Formula & Symmetry & Case & Theory & Result & measured \\
\hline
Zn$_{2}$CdNiO$_{4}$ & Cm & - & GGA-PBE & mass density 5.719 g cm⁻³; nearest-neighbor distance averaged over all atoms 2.011 Å; cell length a 12.24 Å; b-axis length 3.359 Å; cell length c 5.865 Å; conventional-cell β 118.2 deg & - \\
CuLa & Pm$\bar{3}$m & - & GGA-PBEsol & mass density 7.267 g cm⁻³; nearest-neighbor distance averaged over all atoms 3.109 Å; cell length a 3.590 Å; ⟨d$_{NN}$⟩ (Cu site, 8-fold coordination) 3.109 Å & - \\
HgSrOTe & Cmcm & - & GGA-PBE & mass density 6.105 g cm⁻³; nearest-neighbor distance averaged over all atoms 2.543 Å; cell length a 4.145 Å; b-axis length 19.14 Å; cell length c 5.923 Å; ⟨d$_{NN}$⟩ (Hg site, 2-fold coordination) 2.366 Å & - \\
CuO & Cmce & - & rev-vdW-DF2 & mass density 6.423 g cm⁻³; nearest-neighbor distance averaged over all atoms 1.979 Å; cell length a 3.915 Å; b-axis length 5.307 Å; cell length c 7.919 Å; smallest separation between any copper atom and another atom 1.979 Å & CuO (tenorite, C2/c): density = 6.509 g/cm³ (299 K, X-ray density) \\
Zr$_{2}$BiNaO$_{6}$ & P4/mmm & - & GGA-PBE & mass density 5.985 g cm⁻³; nearest-neighbor distance averaged over all atoms 2.228 Å; cell length a 4.125 Å; cell length c 8.324 Å; ⟨d$_{NN}$⟩ (Na site, 12-fold coordination) 3.051 Å & - \\
Pt$_{4}$NaSb$_{2}$ & R$\bar{3}$m & - & r²SCAN & mass density 12.43 g cm⁻³; nearest-neighbor distance averaged over all atoms 2.703 Å; cell length a 4.466 Å; cell length c 24.29 Å; avg. 1NN shell distance (Pt site) 2.940 Å & - \\
SrCdRuO4 & I4mm & - & GGA-PBEsol & mass density 6.771 g cm⁻³; nearest-neighbor distance averaged over all atoms 2.051 Å; cell length a 3.780 Å; cell length c 12.53 Å; avg. 1NN shell distance (Cd site) 2.193 Å & - \\
SbAgF$_{4}$ & R$\bar{3}$m & - & GGA-PBE & mass density 5.369 g cm⁻³; nearest-neighbor distance averaged over all atoms 2.324 Å; cell length a 4.089 Å; cell length c 19.58 Å; ⟨d$_{NN}$⟩ (Sb site, 8-fold coordination) 2.353 Å & - \\
Zr$_{2}$W$_{3}$N$_{5}$ & R$\bar{3}$m & - & GGA-PBE & mass density 12.19 g cm⁻³; nearest-neighbor distance averaged over all atoms 2.191 Å; cell length a 3.168 Å; cell length c 37.81 Å; ⟨d$_{NN}$⟩ (W site, 6-fold coordination) 2.197 Å & - \\
Ga$_{2}$CdO$_{4}$ spinel & - & ε_[110] = +1%, uniaxial & GGA-PBE & mass density 6.273 g cm⁻³; nearest-neighbor distance averaged over all atoms 2.051 Å; shortest bond length from Ga to its first coordination sphere 2.031 Å; d$_{max}$ from Ga to its first coordination shell 2.048 Å; average strain perpendicular to the loading direction -0.356 % & unstrained Ga2CdO4 (spinel, Fd-3m): density = 6.62 g/cm³ (X-ray density) \\
cubic SnBaO$_{3}$ & Pm$\bar{3}$m & ε_[110] = -0.75%, uniaxial & GGA-PBEsol & mass density 7.231 g cm⁻³; nearest-neighbor distance averaged over all atoms 2.225 Å; shortest bond length from O to its first coordination sphere 2.056 Å; d$_{max}$ from O to its first coordination shell 2.065 Å; average strain perpendicular to the loading direction 0.179 % & unstrained SnBaO3 (Pm-3m): density = 7.24 g/cm³ \\
PbCu$_{2}$SiO$_{6}$ & R3 & - & GGA-PBEsol & mass density 7.374 g cm⁻³; nearest-neighbor distance averaged over all atoms 1.892 Å; cell length a 5.180 Å; cell length c 13.32 Å; ⟨d$_{NN}$⟩ (Pb site, 6-fold coordination) 2.204 Å & - \\
TiS2 & P-3m1 & - & PBE+D3(BJ) & mass density 3.457 g cm⁻³; nearest-neighbor distance averaged over all atoms 2.408 Å; cell length a 3.356 Å; cell length c 5.516 Å; ⟨d$_{NN}$⟩ (Ti site, 6-fold coordination) 2.408 Å & density = 3.22 g/cm³ (293 K), a = 3.412, c = 5.695 Å \\
PbCsBr$_{2}$I & Amm2 & - & r²SCAN & mass density 4.649 g cm⁻³; nearest-neighbor distance averaged over all atoms 3.249 Å; cell length a 6.345 Å; b-axis length 8.406 Å; cell length c 8.396 Å; ⟨d$_{NN}$⟩ (Pb site, 2-fold coordination) 2.970 Å & - \\
VSeO5 & Pnma & - & GGA-PBE & mass density 3.437 g cm⁻³; nearest-neighbor distance averaged over all atoms 1.686 Å; cell length a 11.39 Å; b-axis length 5.362 Å; cell length c 6.641 Å; ⟨d$_{NN}$⟩ (V site, 6-fold coordination) 1.941 Å & - \\
PbZnSe2 & P3m1 & - & GGA-PBEsol & mass density 6.162 g cm⁻³; nearest-neighbor distance averaged over all atoms 2.559 Å; cell length a 4.053 Å; cell length c 8.155 Å; ⟨d$_{NN}$⟩ (Zn site, 4-fold coordination) 2.463 Å & - \\
Ta$_{3}$Al & R$\bar{3}$m & - & GGA-PBEsol & mass density 13.78 g cm⁻³; nearest-neighbor distance averaged over all atoms 2.778 Å; cell length a 9.253 Å; cell length c 2.778 Å; ⟨d$_{NN}$⟩ (Ta site, 8-fold coordination) 2.815 Å & - \\
Ti3PtSi4 & Pm & - & GGA-PBEsol & mass density 6.468 g cm⁻³; nearest-neighbor distance averaged over all atoms 2.463 Å; cell length a 4.923 Å; b-axis length 3.716 Å; cell length c 6.331 Å; conventional-cell β 91.64 deg & - \\
HfSrO$_{3}$ & Imma & - & GGA-PBE & mass density 7.457 g cm⁻³; nearest-neighbor distance averaged over all atoms 2.181 Å; cell length a 5.839 Å; b-axis length 8.198 Å; cell length c 5.845 Å; ⟨d$_{NN}$⟩ (Hf site, 6-fold coordination) 2.097 Å & HfSrO3 (perovskite): density = 7.74 g/cm³ (from unit-cell volume) \\
AuO$_{2}$ & Cmcm & - & PBE+D3(BJ) & mass density 9.296 g cm⁻³ & - \\
Hf$_{2}$BiLiO$_{6}$ & R3 & - & GGA-PBEsol & mass density 8.702 g cm⁻³; nearest-neighbor distance averaged over all atoms 2.082 Å; cell length a 5.580 Å; cell length c 14.20 Å; avg. 1NN shell distance (Hf site) 2.059 Å & - \\
Ni$_{2}$MnCo$_{2}$Ru$_{5}$ & P4/mmm & - & GGA-PBEsol & mass density 10.90 g cm⁻³; nearest-neighbor distance averaged over all atoms 2.493 Å; cell length a 2.954 Å; cell length c 13.89 Å; ⟨d$_{NN}$⟩ (Ru site, 14-fold coordination) 2.674 Å & - \\
Tl$_{2}$Ge$_{2}$Cl$_{3}$Br$_{3}$ & P$\bar{4}$m2 & - & GGA-PBEsol & mass density 5.137 g cm⁻³; nearest-neighbor distance averaged over all atoms 2.820 Å; cell length a 5.258 Å; cell length c 10.52 Å; ⟨d$_{NN}$⟩ (Tl site, 12-fold coordination) 3.719 Å & - \\
La2S2Te & P-3m1 & - & GGA-PBE & mass density 5.121 g cm⁻³; nearest-neighbor distance averaged over all atoms 2.959 Å; cell length a 4.740 Å; cell length c 7.826 Å; ⟨d$_{NN}$⟩ (La site, 4-fold coordination) 2.852 Å & - \\